Simulation summary

formula & space group & case & functional & remark & result \\
\hline
freestanding (101)-oriented HfO$_{2}$ thin film 8 cation layers thick, cut from the ferroelectric orthorhombic Pca2_1 phase & - & polar axis c, with 1 × (OH⁻ added on the positive face and H⁺ added on the negative face) per 36 Å² cell & r2SCAN on r2SCAN+rVV10 geometries & not checked against measurements & surface energy (mean of both faces, relative to the crystal and free H2O at 0 K) 1.33 J/m²; energy relative to the bulk monoclinic (P21/c) phase and free H2O at 0 K 440.9 meV per cation; energy of the crystal that it was cut from relative to the bulk monoclinic (P21/c) phase 61.7 meV per cation; energy change from the bare film (per pair of charges put on the faces, taking up H2O, negative if favorable) -3.466 eV \\
free-standing (112) slab of tetragonal (P42/nmc) ZrO$_{2}$ with 8 cation layers & - & indexed on a 3.6 × 3.6 × 5.2 Å cell, with 1 HCl taken up on each face per 37 Å² cell & r2SCAN+rVV10 & not checked against measurements; it may have no barrier to the lower form; only metastable & surface energy (mean of both faces, relative to the crystal and free HCl at 0 K) 0.79 J/m²; energy relative to the bulk monoclinic (P21/c) phase and free HCl at 0 K 288.0 meV per cation; energy change from the bare film (per HCl taken up, negative if favorable) -2.665 eV; energy above the lowest structure found for this film 49 meV per cation \\
freestanding (101)-oriented rutile SnO$_{2}$ (P42/mnm) film 6 cation layers thick & - & with 1 × (O replaced by 2 F) on each face per 27 Å² cell & PBEsol on r2SCAN+rVV10 geometries & not checked against measurements & surface energy (mean of both faces, relative to the crystal and free HF and H2O at 0 K) 0.62 J/m²; energy relative to the bulk rutile (P42/mnm) phase and free HF and H2O at 0 K 175.0 meV per cation; energy change from the bare film (per O replaced by 2 F, taking up HF and giving off H2O, negative if favorable) -1.592 eV; magnitude of the difference between its faces' vacuum levels 0.00 eV \\
a free-standing (0001) film of 4 cation layers cut from α (corundum, R-3c) Al2O3 & - & indexed on a 4.8 × 4.8 × 13.0 Å cell, bare & PBEsol on r2SCAN+rVV10 geometries & not checked against measurements & surface energy (mean of both faces) 1.86 J/m²; energy relative to the bulk α (corundum, R-3c) phase 566.1 meV per cation; magnitude of the difference between its faces' vacuum levels 0.00 eV \\
free-standing rs-MgO(100) (bulk space group Fm-3m, thickness of 4 cation layers) & - & bare & r2SCAN+rVV10 & not checked against measurements & surface energy (mean of both faces) 1.28 J/m²; energy relative to the bulk rock salt (Fm-3m) phase 349.8 meV per cation; magnitude of the difference between its faces' vacuum levels 0.00 eV \\
unsupported 8-cation-layer Hf$_{0.5}$Zr$_{0.5}$O$_{2}$ (-101) slab cleaved from the monoclinic P21/c phase & - & Hf and Zr in alternate planes, 1×2 cell, bare & one-shot HSE06 on r2SCAN+rVV10 orbitals and geometries & not checked against measurements & surface energy (mean of both faces) 1.41 J/m²; energy relative to the bulk monoclinic (P21/c) phase 385.9 meV per cation \\
a free-standing (-201) film of 6 cation layers cut from β (C2/m) Ga2O3 & - & indexed on a 12.2 × 3.0 × 5.8 Å cell, 2×1 cell, with 4 H2O taken up on each face per 45 Å² cell & r2SCAN+rVV10 & this method missed its lab check & surface energy (mean of both faces, relative to the crystal and free H2O at 0 K) -0.62 J/m²; energy change from the bare film (per H2O taken up, negative if favorable) -1.337 eV \\
tetragonal tungsten silicide(001) surface & I4/mmm & outer planes as cut: Si/W/Si/Si at depths of 0.0/1.3/2.6/3.9 Å, axes: 3.2 × 3.2 × 7.9 Å & RPBE//rev-vdW-DF2 & not checked against measurements & surface energy 2.36 J/m² \\
tetragonal moly disilicide(211) surface & I4/mmm & outer planes as cut: Si/Mo/Si/Si at depths of 0.0/0.5/0.9/1.4 Å, axes: 3.2 × 3.2 × 7.9 Å & RPBE//rev-vdW-DF2 & not checked against measurements & surface energy 2.11 J/m² \\
substrate-free ultrathin film of anatase-type TiO$_{2}$ (parent space group I41/amd, (110) orientation, 4 cation layers) & - & bare & r2SCAN+rVV10 & not checked against measurements & surface energy (mean of both faces) 1.35 J/m²; magnitude of the difference between its faces' vacuum levels 0.00 eV \\
cubic AlPd(110) surface & P2$_{1}$3 & outer planes as cut: AlPd/Pd/Pd/AlPd at depths of 0.0/0.7/1.0/1.7 Å & rev-vdW-DF2 & not checked against measurements & surface energy (at mid-range chemical potentials) 1.98 J/m²; surface energy (Al-poor limit) 1.76 J/m²; surface energy (Al-rich limit) 2.19 J/m² \\
orthorhombic hafnium monosilicide(201) surface & Pnma & outer planes as cut: Si/Si/HfSi/Hf at depths of 0.0/0.3/0.9/1.5 Å, axes: 6.9 × 3.8 × 5.2 Å & RPBE//rev-vdW-DF2 & not checked against measurements & surface energy (at mid-range chemical potentials) 1.93 J/m² \\